DFT results

With r²SCAN, we obtain for La₂Zn₄Al₃Si [P4̄m2, tetragonal] a width of hyperbolic range of 0.00 eV and a mean interband ε2 from 800 to 2500 nm of 44.
Calculations on Mg2Au2Ga3 [C2/m] with r²SCAN yield a width of hyperbolic range of 0.00 eV and a mean interband ε2 from 800 to 2500 nm of 46.
With r²SCAN, we obtain for Sr₂MgIr₃Ga₄ [P4̄m2, tetragonal] a width of hyperbolic range of 0.00 eV and a mean interband ε2 from 800 to 2500 nm of 44.
With r²SCAN, we obtain for Sr₂MgRh₂ [P4/mbm, tetragonal] a width of hyperbolic range of 0.00 eV and a mean interband ε2 from 800 to 2500 nm of 23.
With r²SCAN, we obtain for LaAu₅Si₂ [Immm, orthorhombic] a width of hyperbolic range of 0.00 eV and a mean interband ε2 from 800 to 2500 nm of 29.
With r²SCAN, we obtain for Sr2PdPt3Si4 [P-4m2] a width of hyperbolic range of 0.00 eV and a mean interband ε2 from 800 to 2500 nm of 40.
With r2SCAN+rVV10, we obtain for Sn3SbTe2 [Immm] a width of hyperbolic range of 0.13 eV and a mean interband ε2 from 800 to 2500 nm of 41.
Calculations on PdIrTe₆ [R3̄, rhombohedral] with r2SCAN+rVV10 yield a width of hyperbolic range of 0.00 eV and a mean interband ε2 from 800 to 2500 nm of 47.
With r²SCAN, we obtain for Ba2Pt4AuGe3 [P-4m2] a width of hyperbolic range of 0.00 eV and a mean interband ε2 from 800 to 2500 nm of 32.
Calculations on WPdAu [P4/nmm, tetragonal] with r²SCAN yield a width of hyperbolic range of 0.00 eV and a mean interband ε2 from 800 to 2500 nm of 45.
With r²SCAN, we obtain for MgPtZn₁₁ [C2/m, monoclinic] a width of hyperbolic range of 0.00 eV and a mean interband ε2 from 800 to 2500 nm of 67.
With r²SCAN, we obtain for LaSc₅Al₄ [P4/mmm, tetragonal] a width of hyperbolic range of 0.00 eV and a mean interband ε2 from 800 to 2500 nm of 34.
Calculations on LaAu₇Ga₅ [Imm2, orthorhombic] with r²SCAN yield a width of hyperbolic range of 0.00 eV and a mean interband ε2 from 800 to 2500 nm of 78.
Calculations on LaYMg₂ [P4/mmm, tetragonal] with r²SCAN yield a width of hyperbolic range of 0.00 eV and a mean interband ε2 from 800 to 2500 nm of 35.
Calculations on Cu₁₂Zn₃Ge [P4/mmm, tetragonal] with r²SCAN yield a width of hyperbolic range of 0.00 eV and a mean interband ε2 from 800 to 2500 nm of 25.
Calculations on Nb₄AuGaC₂ [P6̄m2, hexagonal] with r²SCAN yield a width of hyperbolic range of 0.14 eV and a mean interband ε2 from 800 to 2500 nm of 40.
With r²SCAN, we obtain for Zr₂MnAl [P4/mmm, tetragonal] a width of hyperbolic range of 0.00 eV and a mean interband ε2 from 800 to 2500 nm of 48.
Calculations on SrPtRuO6 [P312] with r²SCAN yield a width of hyperbolic range of 0.04 eV and a mean interband ε2 from 800 to 2500 nm of 3.1.
Calculations on CaNiRhGa₂ [I4̄m2, tetragonal] with r²SCAN yield a width of hyperbolic range of 0.00 eV and a mean interband ε2 from 800 to 2500 nm of 31.
Calculations on PtCu₄Si [C2/m, monoclinic] with r²SCAN yield a width of hyperbolic range of 0.00 eV and a mean interband ε2 from 800 to 2500 nm of 38.
Calculations on Cu₂InTe₃ [Imm2, orthorhombic] with r2SCAN+rVV10 yield a width of hyperbolic range of 0.00 eV and a mean interband ε2 from 800 to 2500 nm of 8.1.
With r2SCAN+rVV10, we obtain for HgSnPo [P4/nmm, tetragonal] a width of hyperbolic range of 0.00 eV and a mean interband ε2 from 800 to 2500 nm of 46.
With r²SCAN, we obtain for Ba2Pd4InGe [P-3m1] a width of hyperbolic range of 0.47 eV and a mean interband ε2 from 800 to 2500 nm of 14.
With r²SCAN, we obtain for Y₃Cu₄Al₇ [C2/m, monoclinic] a width of hyperbolic range of 0.00 eV and a mean interband ε2 from 800 to 2500 nm of 42.
With r²SCAN, we obtain for Mg₆Rh₅Ag [Cmmm, orthorhombic] a width of hyperbolic range of 0.00 eV and a mean interband ε2 from 800 to 2500 nm of 27.
With r²SCAN, we obtain for BaIrInSn [R3m, rhombohedral] a width of hyperbolic range of 0.00 eV and a mean interband ε2 from 800 to 2500 nm of 21.
With r²SCAN, we obtain for ZrTa3Ni2 [Fmm2] a width of hyperbolic range of 0.00 eV and a mean interband ε2 from 800 to 2500 nm of 57.
With r²SCAN, we obtain for NbVPd [P1̄, triclinic] a width of hyperbolic range of 0.00 eV and a mean interband ε2 from 800 to 2500 nm of 57.
With r²SCAN, we obtain for VNi₁₅Si₄ [P4/mmm, tetragonal] a width of hyperbolic range of 0.00 eV and a mean interband ε2 from 800 to 2500 nm of 55.
Calculations on Ca₃Pd₂Sn₇ [Cmmm, orthorhombic] with r²SCAN yield a width of hyperbolic range of 0.00 eV and a mean interband ε2 from 800 to 2500 nm of 36.
With r²SCAN, we obtain for PdPtSi [Pnma] a width of hyperbolic range of 0.00 eV and a mean interband ε2 from 800 to 2500 nm of 30.
Calculations on Ag₂In [I4/mmm, tetragonal] with r²SCAN yield a width of hyperbolic range of 0.00 eV and a mean interband ε2 from 800 to 2500 nm of 24.